DFT results

PH3 adsorbed on amorphous HfO2 with 6.7 F per nm² (coverage 0.84 per nm², intact) was studied in RPBE-D3//r²SCAN+rVV10 (remark: not checked against measurements; one small patch, and a learned potential made the glass; the surface is metastable, as it has a lower form; a bond of the surface opens), where its adsorption energy (negative if bound) equals -0.73 eV. (2,4-dimethylpentadienyl)(ethylcyclopentadienyl)ruthenium adsorbed on dried amorphous SiO2, with strained, exposed Si and 1.4 free OH per nm² (coverage 0.69 per nm², intact) was studied in RPBE-D3//r²SCAN+rVV10 (remark: the same calculation in r2SCAN+rVV10 missed its lab check; one small patch, and a learned potential made the glass; the surface is metastable, as it has a lower form), where its adsorption energy (negative if bound) equals -0.96 eV. Within rev-vdW-DF2//r²SCAN+rVV10, C2H6 on bare C-type (bixbyite) Y2O3(111) (coverage 0.52 per nm², intact) is found to have an adsorption energy (negative if bound) of -0.39 eV. Within r²SCAN+rVV10, Ga(tBu)3 adsorbed on hydroxylated α-Al2O3(0001), with 15.3 bridging OH per nm² (coverage 0.73 per nm², intact) (remark: not checked against measurements) is found to have an adsorption energy (negative if bound) of -0.92 eV.